Simulation summary

1. Li7SbAs4 (C2/c): DFT-r2SCAN mean Bader basin volume (Li) 3.9 Å³, mean Bader basin volume (Sb) 26.2 Å³, mean Bader basin volume (As) 44.7 Å³
2. Y6Cu5Ag (Cmmm): DFT-r2SCAN mean Bader basin volume (Y) 16.8 Å³, mean Bader basin volume (Cu) 25.2 Å³, mean Bader basin volume (Ag) 28.6 Å³
3. alpha-Cu2P2O7: DFT-r2SCAN mean Bader basin volume (Cu) 10.2 Å³, mean Bader basin volume (P) 2.8 Å³, mean Bader basin volume (O) 13.9 Å³
4. MgCrPd6 (P4/mmm): DFT-r2SCAN mean Bader basin volume (Mg) 5.4 Å³, mean Bader basin volume (Cr) 10.6 Å³, mean Bader basin volume (Pd) 17.3 Å³